Simulation summary

HSE06 on HSE06+D3(BJ) geometries predicts that a B atom (bonded to 3 N at 1.44 Å; 5.1 Å into the h-BN from the interface) in a stack of h-BN on monolayer MoS2 (remark: one small model of the interface) has a ground-state IAO charge of B of 0.46 e.